DFT results

r²SCAN+rVV10 gives monoclinic PbZnSr2Te4 [P2/m] a calculated Eg of 0.80 eV. BLYP+D3 gives cubic Mg6GeO8 [Fm-3m] (at 12 GPa) a calculated Eg of 4.88 eV.